First-principles data

According to HSE06+BSE, K2ZrF4Br2 (space group I4/mmm) has an electron–hole binding energy of the lowest direct excitonic state of 2.630 eV, a lowest bright exciton energy of 3.406 eV and a real part of the complex refractive index at 589 nm with excitonic effects of 1.685.